monoclinic HfO2 (space group P2_1/c, monoclinic), nearest-neighbor Ba_Hf–Sn_Hf pair, charge -2, atom: O with 1 Sn at 1.95 Å, 1 Hf at 2.02 Å and 1 Ba at 2.39 Å, 1.9 Å from the defect / HSE06 ΔSCF on r2SCAN geometries (remark: such values missed their lab check) / core-level O 1s binding-energy shift (relative to the same site in the perfect crystal) -0.81 eV / core-level O 1s binding-energy shift (relative to the mean over O's sites in the perfect crystal) -1.07 eV
monoclinic HfO2(001) on amorphous SiO2, O atom (bonded to 1 Si at 1.59 Å and 1 Hf at 1.98 Å with an angle of 144°; 4.5 Å from the defect's centre; 1.3 Å into the amorphous SiO2 from the interface) at an O vacancy (charge 0; 0.6 Å into the amorphous SiO2 from the interface) in a stack / HSE06 ΔSCF (remark: atoms' shifts narrowly missed their lab check; one small model of the interface) / core-level O 1s binding-energy shift (relative to the same atom without the defect) -0.06 eV
amorphous HfO2 film on a monolayer of WS2, O atom (bonded to 2 Hf at 1.92 to 1.96 Å with an angle of 137°; 4.7 Å from the defect's centre; 6.6 Å into the amorphous HfO2 from the other interface) at an O vacancy (charge 0; 5.2 Å into the amorphous HfO2 from the interface) in a stack / HSE06 ΔSCF on HSE06+D3(BJ) geometries (remark: atoms' shifts narrowly missed their lab check; one small model of the interface) / core-level O 1s binding-energy shift (relative to the mean line inside the amorphous HfO2 without the defect) -0.56 eV
hydroxylated α-Al2O3(0001) (15.3 bridging OH/nm²), O atom (in Cl3HOW; bonded to H and W; accepting an H bond from O) of the adsorbed product of the step O-WCl4* + H2O → O-WCl3(OH)* + HCl (earlier: WCl5 binds at O-H and loses Cl as HCl), adsorption density 0.73 nm⁻² / r2SCAN ΔSCF on r2SCAN+rVV10 geometries (remark: not checked against measurements; the product may have lower forms) / core-level O 1s binding-energy shift (relative to O bonded to 2 H in gaseous H2O) -4.38 eV / initial-state part of the O 1s shift (relative to O bonded to 2 H in gaseous H2O) -0.94 eV / final-state (screening) part of the O 1s shift (relative to O bonded to 2 H in gaseous H2O) -3.44 eV
hydroxylated wurtzite ZnO(0001) with a bridging OH density of 5.6 × 10¹⁴ cm⁻², O atom (in C2H6InO; bonded to H and In, and to Zn of the surface) of the adsorbed product of the step O-InEt2* + H2O → O-InEt(OH)* + C2H6 (earlier: InEt3 binds at O-H and loses Et as C2H6), adsorption density 0.92 nm⁻² / HSE06 ΔSCF on r2SCAN+rVV10 geometries (remark: not checked against measurements; the slab has an unscreened polarization field; the product may have lower forms) / core-level O 1s binding-energy shift (relative to O bonded to 2 H in gaseous H2O) -5.29 eV
alpha-SnO (space group P4/nmm), Na on Sn's site, charge -1, atom: O with 3 Sn at 2.13 to 2.16 Å and 1 Na at 2.30 Å, 2.3 Å from the defect / HSE06 ΔSCF on r2SCAN geometries (remark: such values missed their lab check) / core-level O 1s binding-energy shift (relative to the perfect crystal) -0.50 eV
amorphous HfO2 film on a monolayer of MoS2, O atom (bonded to 4 Hf at 2.02 to 2.70 Å; 2.3 Å from the defect's centre; 4.7 Å into the amorphous HfO2 from the interface) at an O vacancy (charge 0; 5.1 Å into the amorphous HfO2 from the interface) in a stack / r2SCAN ΔSCF on HSE06+D3(BJ) geometries (remark: atoms' shifts narrowly missed their lab check; one small model of the interface) / core-level O 1s binding-energy shift (relative to the mean line inside the amorphous HfO2 without the defect) 0.34 eV
a-InGaZnO4 obtained at a quenching rate of 3 K ps⁻¹, O atom (of those within 4 Å) whose 1s level changes most at an O vacancy holding one H (charge -1; with two electrons trapped on metals) / HSE06 ΔSCF on r2SCAN geometries (remark: not checked against measurements; a learned potential made the glass; without the cell's charged background, about 0.2 eV higher per unit of positive charge; some sites may ionize in a larger cell; some sites include a lasting rearrangement of the glass; most sites are probably less stable than at charge +1) / core-level O 1s binding-energy shift (relative to its element's mean in the defect-free film, mean over the 6 sites where it's bonded to 1 In, 1 Ga and 1 Zn) -0.52 eV
HfO2/SiO2 on Si0.5Ge0.5(001) pseudomorphically strained to Si, O atom (bonded to 2 Si at 1.64 Å with an angle of 151°; 1.6 Å from the defect's centre; at the Si0.5Ge0.5/SiO2 interface at the channel's lower face) at a Si dangling bond (backed by one Ge, one O and one Si) (charge 0; spin moment 1 μB; 0.4 Å into the Si0.5Ge0.5 from the Si0.5Ge0.5/SiO2 interface at the channel's lower face) in a stack / HSE06 ΔSCF (remark: atoms' shifts narrowly missed their lab check; one small model of the interface; the alloy is an ordered stand-in; the mean of any spin-split line) / core-level O 1s binding-energy shift (relative to the mean line inside the amorphous SiO2 on the channel's upper face without the defect) -1.38 eV
Al2O3 on SiO2 (both amorphous), O atom (bonded to 3 Al at 1.83 to 1.87 Å; 2.4 Å from the defect's centre; 4.7 Å into the amorphous Al2O3 from the interface) at an O vacancy (charge +2; 3.7 Å into the amorphous Al2O3 from the interface) in a stack / r2SCAN ΔSCF on HSE06 geometries (remark: atoms' shifts narrowly missed their lab check; one small model of the interface; includes a wider rearrangement of the stack) / core-level O 1s binding-energy shift (relative to the mean line inside the amorphous Al2O3 without the defect) 0.60 eV
amorphous Ga-Zn oxide (Ga:Zn = 5:1), O atom (neighbours Ga at 1.84 Å (which has 4 O), Ga at 1.92 Å (4 O), Ga at 1.93 Å (4 O); 2.0 Å from the defect) at an O vacancy holding one H (charge +1; as H on metal; the missing O was bonded to 3 Ga; nearest metals Ga at 1.9 Å, Ga at 2.0 Å, Ga at 2.3 Å, Ga at 3.4 Å and Ga at 3.4 Å) / HSE06 ΔSCF on r2SCAN geometries (remark: not checked against measurements; a learned potential made the glass; without the cell's charged background, about 0.2 eV higher per unit of positive charge) / core-level O 1s binding-energy shift (relative to its element's mean in the defect-free film) 0.59 eV
bixbyite (Ia-3) In2O3 with a hydroxylated (111) face carrying bridging OH at an areal density of 3.4 nm⁻², O atom (in C2H3O2; bonded to C, and to In of the surface; accepting an H bond from O) of reacted acetic acid (split into C2H3O2 (on In) and H (on O)), adsorption density 0.56 nm⁻² / HSE06 ΔSCF on r2SCAN+rVV10 geometries (remark: not checked against measurements; other products may be lower) / core-level O 1s binding-energy shift (relative to O bonded to C in gaseous AcOH) -1.85 eV
monoclinic ZrO2 (space group P21/c), Ge on Zr's site next to Sc on Zr's site, charge -1, atom: O with 1 Ge at 1.91 Å, 2 Zr at 2.22 to 2.26 Å and 1 Sc at 2.67 Å, 1.9 Å from the defect / PBEsol ΔSCF on r2SCAN geometries (remark: such values missed their lab check) / core-level O 1s binding-energy shift (relative to the same site in the perfect crystal) -0.18 eV / core-level O 1s binding-energy shift (relative to the mean over O's sites in the perfect crystal) 0.04 eV
ZrO2 on Al2O3 (both amorphous), O atom (bonded to 3 Zr at 2.04 to 2.21 Å; 2.0 Å from the defect's centre; 1.0 Å into the amorphous ZrO2 from the interface) at an O vacancy (charge +1; spin moment 1 μB; 1.8 Å into the amorphous ZrO2 from the interface) in a stack / HSE06 ΔSCF (remark: atoms' shifts narrowly missed their lab check; one small model of the interface; the mean of any spin-split line) / core-level O 1s binding-energy shift (relative to the mean line inside the amorphous ZrO2 without the defect) 0.50 eV
Si4O5N2/Si(001) interface, O atom (bonded to 2 Si at 1.62 to 1.63 Å with an angle of 122°; 5.1 Å from the defect's centre; 4.5 Å into the amorphous Si4O5N2 from the other interface) at an O vacancy with added 2 F (charge 0; 1.5 Å into the amorphous Si4O5N2 from the interface) in a stack / PBEsol ΔSCF on HSE06 geometries (remark: atoms' shifts narrowly missed their lab check; one small model of the interface) / core-level O 1s binding-energy shift (relative to the mean line inside the amorphous Si4O5N2 without the defect) -0.26 eV / initial-state part of the O 1s shift (relative to the mean line inside the amorphous Si4O5N2 without the defect) -0.30 eV / final-state (screening) part of the O 1s shift (relative to the mean line inside the amorphous Si4O5N2 without the defect) 0.04 eV
HfO2 on InGaZnO4 (both amorphous), O atom (bonded to 1 H at 1.00 Å and 3 Hf at 2.15 to 2.29 Å; bonded to the added H; 3.5 Å into the amorphous HfO2 from the interface) at an O vacancy with added H (charge +3; 2.7 Å into the amorphous HfO2 from the interface) in a stack / r2SCAN ΔSCF on HSE06 geometries (remark: atoms' shifts narrowly missed their lab check; one small model of the interface; includes a wider rearrangement of the stack; atoms move off their sites; the passivant doesn't stay bonded at the defect) / core-level O 1s binding-energy shift (relative to the mean line inside the amorphous HfO2 without the defect) 1.68 eV
fluorinated anatase TiO2(101) bearing F at 5.2 terminal and 5.2 bridging sites per nm², O atom (bonded to H and C, and to Ti of the surface; donating an H bond to F) of intact adsorbed MeOH, adsorption density 0.86 nm⁻² / HSE06 ΔSCF on r2SCAN+rVV10 geometries (remark: not checked against measurements) / core-level O 1s binding-energy shift (relative to O bonded to H and C in gaseous MeOH) 0.91 eV
HfO2/Ge(001) interface, O atom (bonded to 3 Hf at 2.06 to 2.19 Å; 3.7 Å from the defect's centre; 1.9 Å into the amorphous HfO2 from the interface) at a Ge dangling bond (backed by three Ge) (charge 0; spin moment 1 μB; 0.4 Å into the Ge from the interface) in a stack / PBEsol ΔSCF on HSE06 geometries (remark: atoms' shifts narrowly missed their lab check; one small model of the interface; the mean of any spin-split line; includes a wider rearrangement of the stack) / core-level O 1s binding-energy shift (relative to the same atom without the defect) 0.26 eV
Ru(0001), with a quarter layer of O in hcp hollows (2×2), O atom (in C12H9Co2O6; bonded to C; O-C 1.18 Å) of reacted dicobalt hexacarbonyl tert-butylacetylene (split into C12H9Co2O6 (on O and Ru) and H (on Ru)), coverage 0.57 per nm² / PBEsol ΔSCF on r2SCAN+rVV10 geometries (remark: not checked against measurements; other products may be lower) / core-level O 1s binding-energy shift (relative to O bonded to C in gaseous CCTBA, after adding the adsorbate-free surface's work function) -3.08 eV
amorphous InZnO_x (In/Zn = 1/5), O atom (neighbours Zn at 1.98 Å (which has 4 O), Zn at 2.02 Å (4 O), In at 2.18 Å (5 O), In at 2.34 Å (5 O); 2.62 Å from the defect) at an O vacancy holding one H (charge +1; as H on metal; the missing O was bonded to 2 In and 1 Zn; nearest metals Zn at 2.0 Å, In at 2.1 Å, In at 2.5 Å, Zn at 2.8 Å and Zn at 3.2 Å) / r2SCAN ΔSCF (remark: not checked against measurements; a learned potential made the glass; without the cell's charged background, about 0.2 eV higher per unit of positive charge) / core-level O 1s binding-energy shift (relative to its element's mean in the defect-free film) -0.13 eV
amorphous In-Ga-Zn oxide (In:Ga:Zn = 2:3:1), O atom (neighbours Ga at 1.85 Å (which has 4 O), In at 2.09 Å (5 O), In at 2.14 Å (4 O); 2.57 Å from the defect) at an O vacancy (charge +2; the missing O was bonded to 3 In; nearest metals In at 2.2 Å, In at 2.4 Å, In at 2.7 Å, Ga at 2.8 Å and Zn at 3.3 Å) / HSE06 ΔSCF on r2SCAN geometries (remark: not checked against measurements; a learned potential made the glass; without the cell's charged background, about 0.2 eV higher per unit of positive charge) / core-level O 1s binding-energy shift (relative to its element's mean in the defect-free film) 0.42 eV
β-Si3N4 (0001) with surface densities of 6.0 nm⁻² for NH2 and 6.0 nm⁻² for NH, O atom (in a molecule with no bond to the surface; bonded to C and Hf; O-C 1.43 Å, O-Hf 1.94 Å; one of 3 alike) of intact adsorbed Hf(OtBu)4, adsorption density 0.67 nm⁻² / PBEsol ΔSCF on r2SCAN+rVV10 geometries (remark: not checked against measurements) / core-level O 1s binding-energy shift (relative to O bonded to C and Hf in gaseous Hf(OtBu)4) -0.60 eV
a-SiO2 on a-InGaZnO4 (model 2), O atom (bonded to 1 H at 0.99 Å, 1 Zn at 1.98 Å and 1 In at 2.01 Å; bonded to the added H; 0.9 Å into the amorphous InGaZnO4 from the interface) at a Ga vacancy with added H (charge 0; 1.3 Å into the amorphous InGaZnO4 from the interface) in a stack / HSE06 ΔSCF (remark: atoms' shifts narrowly missed their lab check; one small model of the interface; includes a wider rearrangement of the stack; atoms move off their sites) / core-level O 1s binding-energy shift (relative to the mean line inside the amorphous InGaZnO4 without the defect) 0.65 eV
(111) face of germanium whose topmost atoms each carry a single hydrogen atom, O atom (in ClMoO2; bonded to Mo; one of 2 alike) of the adsorbed product of the step Ge-H* + MoO2Cl2 → Ge-MoO2Cl* + HCl, adsorption density 0.80 nm⁻² / r2SCAN ΔSCF on r2SCAN+rVV10 geometries (remark: not checked against measurements; the product may have lower forms; less sure, as electrons probably drifted into a level that the hole pulls down) / core-level O 1s binding-energy shift (relative to O bonded to Mo in gaseous MoO2Cl2) -3.18 eV / final-state (screening) part of the O 1s shift (relative to O bonded to Mo in gaseous MoO2Cl2) -2.34 eV
hexagonal La2O3, nearest-neighbor Ge_La–H_i pair, charge +2, atom: O with 5 La at 2.40 to 2.81 Å, 3.6 Å from the defect / HSE06 ΔSCF on r2SCAN geometries (remark: such values missed their lab check) / core-level O 1s binding-energy shift (relative to the same site in the perfect crystal) -0.10 eV / core-level O 1s binding-energy shift (relative to the mean over O's sites in the perfect crystal) -0.36 eV
amorphous GaZnO_x (Ga/Zn = 2/1), O atom (neighbours Ga at 1.86 Å (which has 5 O), Ga at 1.87 Å (4 O), Zn at 1.94 Å (3 O); 2.48 Å from the defect) at an O vacancy with one H 2.8 Å away (charge -1; as H on metal; the missing O was bonded to 2 Ga and 1 Zn; the metals nearest to the vacant site are Ga at 1.5 Å, Ga at 1.5 Å, Zn at 2.6 Å, Ga at 3.5 Å and Zn at 3.5 Å) / LAK ΔSCF on r2SCAN geometries (remark: not checked against measurements; a learned potential made the glass; metals trap two of the electrons; without the cell's charged background, about 0.2 eV higher per unit of positive charge) / core-level O 1s binding-energy shift (relative to its element's mean in the defect-free film) -0.77 eV
bare β-Ga2O3(010), O atom (bonded to C, and to Ga of the surface; O-C 1.25 Å, O-surface Ga 1.98 Å) of intact adsorbed Mo(CO)6, coverage 0.73 per nm² / r2SCAN ΔSCF on r2SCAN+rVV10 geometries (remark: not checked against measurements; the surface is metastable, as it has a lower form) / core-level O 1s binding-energy shift (relative to O bonded to C in gaseous hexacarbonylmolybdenum) -1.63 eV / initial-state part of the O 1s shift (relative to O bonded to C in gaseous hexacarbonylmolybdenum) -0.63 eV / final-state (screening) part of the O 1s shift (relative to O bonded to C in gaseous hexacarbonylmolybdenum) -1.00 eV
amorphous SiO2 surface with Si-CH3 species at an areal density of 4.1 nm⁻², O atom (bonded to H, and to Si of the surface) of intact adsorbed OH, adsorption density 0.69 nm⁻² / HSE06 ΔSCF on r2SCAN+rVV10 geometries (remark: not checked against measurements; one small patch, and a learned potential made the glass; at best metastable, as a reacted form is lower; a bond of the surface opens) / core-level O 1s binding-energy shift (relative to O bonded to 2 H in gaseous H2O) -2.53 eV
SiO2/Si(111) interface, O atom (bonded to 2 Si at 1.62 to 1.64 Å with an angle of 153°; 1.9 Å from the defect's centre; 1.0 Å into the amorphous SiO2 from the interface) at a Si vacancy (charge -1; spin moment 1 μB; 0.9 Å into the Si from the interface) in a stack / HSE06 ΔSCF (remark: atoms' shifts narrowly missed their lab check; one small model of the interface; the mean of any spin-split line; the carrier is trapped on other atoms nearby) / core-level O 1s binding-energy shift (relative to the mean line inside the amorphous SiO2 without the defect) -1.20 eV
amorphous InGaO_x (In/Ga = 2/1), O atom (of a hydroxyl; neighbours In at 2.26 Å (which has 6 O), In at 2.32 Å (6 O); H at 0.973 Å; 0.97 Å from the defect) at interstitial H (charge +1; as a hydroxyl; nearest metals In at 2.5 Å, Ga at 2.6 Å, In at 2.6 Å, Ga at 2.8 Å and In at 2.8 Å) / r2SCAN ΔSCF (remark: a learned potential made the glass; without the cell's charged background, about 0.2 eV higher per unit of positive charge) / core-level O 1s binding-energy shift (relative to its element's mean in the defect-free film) 1.23 eV
HfO2 on InGa3Zn2O8 (both amorphous), O atom (bonded to 3 Ga at 1.93 to 2.04 Å; 3.7 Å from the defect's centre; 4.0 Å into the amorphous InGa3Zn2O8 from the other interface) at an O vacancy with added 2 H (charge +4; 6.2 Å into the amorphous InGa3Zn2O8 from the interface) in a stack / PBEsol ΔSCF on HSE06 geometries (remark: atoms' shifts narrowly missed their lab check; one small model of the interface; includes a wider rearrangement of the stack; atoms move off their sites; the passivant doesn't stay bonded at the defect) / core-level O 1s binding-energy shift (relative to the mean line inside the amorphous InGa3Zn2O8 without the defect) 0.25 eV / initial-state part of the O 1s shift (relative to the mean line inside the amorphous InGa3Zn2O8 without the defect) 0.37 eV / final-state (screening) part of the O 1s shift (relative to the mean line inside the amorphous InGa3Zn2O8 without the defect) -0.12 eV
o-phase Hf0.5Zr0.5O2 MIM stack (TiN(111) electrodes, O excess of 5.6 atoms nm⁻²), O atom (bonded to 3 Ti at 2.18 to 2.19 Å and 2 Zr at 2.27 to 2.36 Å; 2.9 Å from the defect's centre; 1.3 Å outside the electrode's outer plane that the polarization points away from) at H on O's site (1.2 Å outside the electrode's outer plane that the polarization points away from) in a stack / LAK ΔSCF on r2SCAN geometries (remark: atoms' shifts narrowly missed their lab check; one small model of the interface; the oxide has a head-to-head domain wall; the shift's zero is unsure by a few tenths of an eV) / core-level O 1s binding-energy shift (relative to the mean line 3 to 5.5 Å from the metal in the orthorhombic Hf0.5Zr0.5O2 without the defect) -0.35 eV